Simulation summary

crystal, symmetry, method, remark, result
Al3PtTi12, "P4/mmm, #123", DFT-r2SCAN, -, states at the Fermi level per eV per atom of its element (Ti 3d) 1.18; states at the Fermi level per eV per atom of its element (Pt 5d) 0.25; states at the Fermi level per eV per atom of its element (Al 3p) 0.12
Bi5SnY8, "I-4, #82", r²SCAN+rVV10, -, magnetisation 0.14 T; spin polarisation at Fermi level 93 %
C13H14FNO2S2Si, P-1, r²SCAN+rVV10, -, "electrons per atom (filled shells, N 2p) 3.5; band centre from the valence band top (filled shells, N 2p) -3.66 eV; electrons per atom (filled shells, H 1s) 0.7; band centre from the valence band top (filled shells, H 1s) -5.16 eV; electrons per atom (filled shells, Si 3p) 1.9; band centre from the valence band top (filled shells, Si 3p) -4.01 eV"
Be3ErP3, "R-3, #148", DFT-HSE06, 4f levels left out, computed band gap 0.90 eV